Computed values

optB88-vdW//r2SCAN+rVV10 run on pristine Cu(111), inhibitor layer of hexamethyldisilazane (bound by SiMe3(NHSiMe3) → Si2C6H18N* + ½ H2), 1.48 nm² cell (remark: r2SCAN+rVV10 missed its lab check on layers' densities and losses; the full layer is unfavourable at 200 °C and 100 Pa; this layer may not form) finished: reaction energy per added molecule (from 2 to 2.7 per nm²) = -0.02 eV, reaction energy per added molecule (from 2.7 to 3.4 per nm²) = 2.08 eV
optB88-vdW//r2SCAN+rVV10 run on pristine Mo(110), inhibitor layer of bis(dimethylamino)dimethylsilane (bound by SiMe2(NMe2)2 → SiC6H17N2* + ½ H2), 1.54 nm² cell (remark: r2SCAN+rVV10 missed its lab check on layers' densities and losses) finished: reaction energy per added molecule (from 0 to 0.7 per nm²) = -1.80 eV, reaction energy per added molecule (from 0.7 to 1.3 per nm²) = -1.35 eV
r2SCAN+rVV10 on rev-vdW-DF2 geometries run on HfO2(-111) (monoclinic, clean surface), ordered monolayer of the amine C6H7N (R-NH2 → RNH2*, R = phenyl) (remark: not checked against measurements; a small difference, which magnifies errors; at one density or more, protons moved, so the layer isn't quite the equation's product) finished: reaction energy per added molecule (on going from 2.29 to 4.58 per nm², negative if favourable) = -1.0 eV
RPBE//r2SCAN+rVV10 run on pristine Ru(0001), inhibitor layer of hexanethiol (bound by HexSH → C6H13S* + ½ H2), 1.57 nm² cell (remark: r2SCAN+rVV10 missed its lab check on layers' densities and losses) finished: reaction energy per added molecule (from 0 to 0.6 per nm²) = -1.26 eV, reaction energy per added molecule (from 0.6 to 1.3 per nm²) = -1.18 eV, reaction energy per added molecule (from 1.3 to 1.9 per nm²) = -1.17 eV, reaction energy per added molecule (from 1.9 to 2.5 per nm²) = -0.63 eV, reaction energy per added molecule (from 2.5 to 3.2 per nm²) = -1.16 eV, reaction energy per added molecule (from 3.2 to 3.8 per nm²) = -1.73 eV